DFT results

## aluminum nitride (AlN) (P6_3mc), hexagonal wurtzite, shear plane (10-10), shear direction [-12-10], cell otherwise free to deform
r2SCAN results
elastic strain energy per atom at a shear strain of 21%: 164.0 meV per atom
elastic strain energy per atom at a shear strain of 22.8%: 187.2 meV per atom
elastic strain energy per atom at a shear strain of 24.5%: 209.5 meV per atom
elastic strain energy per atom at a shear strain of 26.2%: 231.7 meV per atom
elastic strain energy per atom at a shear strain of 28%: 253.0 meV per atom

## GaAs (F-43m), in biaxial tension in (111), equal strains in the plane, free along its normal
r2SCAN results
stored elastic energy when biaxially strained by 0.8%: 1.5 meV per atom
stored elastic energy when biaxially strained by 2%: 9.2 meV per atom
stored elastic energy when biaxially strained by 4%: 35.1 meV per atom
stored elastic energy when biaxially strained by 6%: 74.9 meV per atom
stored elastic energy when biaxially strained by 8%: 126.2 meV per atom
stored elastic energy when biaxially strained by 10%: 186.7 meV per atom